{"compound": "Au3Cu4CoRu", "space_group": "No. 44", "method": "PBEsol", "remark": "doubtful: the cell and its end members may not have kept one structure", "ΔH_mix relative to RuCu4Au4 (I4/mmm) and RuCo4Cu4 (I4/mmm) [meV atom⁻¹]": 23.40}